Simulation summary

r2SCAN run on HfNi2Si2 (I4/mmm) finished: unit cell dimension a = 3.727 Å, c lattice constant = 9.607 Å
r2SCAN run on MgS2 (R-3m) finished: unit cell dimension a = 3.934 Å, c lattice constant = 13.69 Å, crystallographic density Dx = 2.401 g/cm³, average nearest-neighbor distance = 2.250 Å, minimum interatomic distance = 2.081 Å
r2SCAN run on In4Ga11GeP4As12 (Imm2) finished: unit cell dimension a = 8.118 Å, b-axis lattice constant = 16.26 Å, c lattice constant = 11.51 Å
r2SCAN run on LaY2Cu (P4/mmm) finished: unit cell dimension a = 3.498 Å, c lattice constant = 9.213 Å, crystallographic density Dx = 5.600 g/cm³, average nearest-neighbor distance = 3.118 Å, minimum interatomic distance = 2.992 Å